{"compound": "wurtzite AlAs", "space_group": "P63mc", "system": "+1.5% biaxial strain in the (0001) plane", "method": "GFN1-xTB (tight binding)", "strain energy per atom [meV per atom]": 4.099, "mean in-plane stress σ_∥ (positive = tensile) [GPa]": 1.972}
{"compound": "pyrochlore bismuth stannate", "system": "-2% uniaxial strain along [001]", "method": "MACE-MPA-0 (machine-learned potential)", "strain energy per atom [meV per atom]": 3.557, "uniaxial normal stress (compression negative) [GPa]": -4.072}
{"compound": "Mg2TiSiO6", "space_group": "R3, No. 146", "system": "+1.6% biaxial strain in the (10-10) plane, other dimensions held", "method": "rigid-ion Morse (force field)", "strain energy per atom [meV per atom]": 5.956, "mean in-plane stress σ_∥ (positive = tensile) [GPa]": 5.716}
{"compound": "Sb10Te3", "space_group": "R-3m, No. 166", "system": "+1.5% biaxial strain in the (0001) plane", "method": "PET-OMat-S (machine-learned potential)", "strain energy per atom [meV per atom]": 2.789, "mean in-plane stress σ_∥ (positive = tensile) [GPa]": 0.952}
{"compound": "GeSi2N4", "space_group": "Pm, No. 6", "system": "-2.25% biaxial strain in the (010) plane", "method": "PBE", "remark": "doubtful", "strain energy per atom [meV per atom]": 17.76}
{"compound": "WGeSi", "space_group": "Cmcm", "system": "+1.6% uniaxial strain along [100]", "method": "PET-OMAD-S (machine-learned potential)", "strain energy per atom [meV per atom]": 4.312, "uniaxial normal stress (compression negative) [GPa]": 6.014}
{"compound": "1T-tin diselenide", "space_group": "P-3m1, No. 164", "system": "+1.5% uniaxial strain along [1-100]", "method": "LDA", "strain energy per atom [meV per atom]": 1.632, "uniaxial normal stress (compression negative) [GPa]": 1.400}
{"compound": "ScTaPd6", "space_group": "P4/mmm, No. 123", "system": "+1.5% uniaxial strain along [001]", "method": "PBEsol", "strain energy per atom [meV per atom]": 1.971, "uniaxial normal stress (compression negative) [GPa]": 3.063}
{"compound": "InGaPAs", "space_group": "R3m, No. 160", "system": "+1% biaxial strain in the (0001) plane", "method": "PET-OMat-S (machine-learned potential)", "strain energy per atom [meV per atom]": 2.086, "mean in-plane stress σ_∥ (positive = tensile) [GPa]": 1.306}
{"compound": "ferroelectric orthorhombic zirconium dioxide", "system": "-3% biaxial strain in the (001) plane, other dimensions held", "method": "CHGNet 0.3.0 (machine-learned potential)", "strain energy per atom [meV per atom]": 29.96, "mean in-plane stress σ_∥ (positive = tensile) [GPa]": -14.87}
{"compound": "Pb5STe4", "space_group": "I4/mmm", "system": "-1% biaxial strain in the (001) plane", "method": "PBEsol", "strain energy per atom [meV per atom]": 2.741, "mean in-plane stress σ_∥ (positive = tensile) [GPa]": -1.382}
{"compound": "hexagonal-diamond Ge", "space_group": "P63/mmc", "system": "+1.2% biaxial strain in the (10-10) plane", "method": "optB86b-vdW", "remark": "doubtful: it includes the strain energy of another functional's geometry", "strain energy per atom [meV per atom]": -0.381}
{"compound": "In3GaTe4", "space_group": "P3m1", "system": "+1% biaxial strain in the (0001) plane", "method": "LDA", "strain energy per atom [meV per atom]": 1.415, "mean in-plane stress σ_∥ (positive = tensile) [GPa]": 0.616}
{"compound": "zinc-blende cadmium sulphide", "space_group": "F-43m, No. 216", "system": "+3% biaxial strain in the (111) plane, other dimensions held", "method": "Stillinger-Weber (force field)", "strain energy per atom [meV per atom]": 20.36, "mean in-plane stress σ_∥ (positive = tensile) [GPa]": 4.151}
{"compound": "PdPt2Ni", "space_group": "Pmmm, No. 47", "system": "-1.2% uniaxial strain along [010]", "method": "EAM (force field)", "strain energy per atom [meV per atom]": 0.606, "uniaxial normal stress (compression negative) [GPa]": -1.132}
{"compound": "Ga4AlPAs4", "space_group": "R3m, No. 160", "system": "+2% biaxial strain in the (0001) plane, other dimensions held", "method": "SevenNet-0+D3(BJ) (machine-learned potential)", "strain energy per atom [meV per atom]": 8.642, "mean in-plane stress σ_∥ (positive = tensile) [GPa]": 2.985}